| formula | symmetry | system | functional | remark | result |
|---|---|---|---|---|---|
| K2NiBr5 | I4mm | - | r2SCAN | - | elastic tensor component C44 2.50 GPa; largest atomic spin magnetic moment 0.927 μB; VRH Poisson's ratio 0.377; longitudinal acoustic velocity (polycrystalline average) 2.416 km/s; speed of sound (shear waves, polycrystal) 1.073 km/s; Debye temperature (elastic) 113.3 K |
| rhombohedral RbK2LaCl6 | R3 | +4.5% [0001] uniaxial strain | r2SCAN | - | lowest Γ-point phonon frequency excluding acoustic modes (imaginary reported as negative) 50.51 cm^-1; mean electronic dielectric constant ε∞ 2.298; directionally averaged long-wavelength refractive index 1.516; birefringence (ne − no) 0.000 |
| orthorhombic PbCd2Se3 | Imm2 | - | HSE06 | - | theoretical Eg^dir 2.389 eV |
| tetragonal strontium acetylide | - | biaxially strained by +0.5% in the (100) plane | PBE0 | - | theoretical bandgap 3.62 eV |
| monoclinic Mo3S3SeTe2 | Cm | - | PBEsol | - | mh* (harmonic average over directions) 0.969 m_e |
| Sr2ZnCdO2Se2 | Cm | - | HSE06 | - | theoretical bandgap 2.76 eV |
| monoclinic Y2Ag2Se3S | Cm | P = 2 GPa | GAM | - | theoretical Eg^dir 1.816 eV |
| monoclinic CsBiN | C2/m | - | HSE06 | doubtful: it relaxed to a cell whose proportions differ from the given one's by over 8% | atomic volume 42.6 A^3/atom |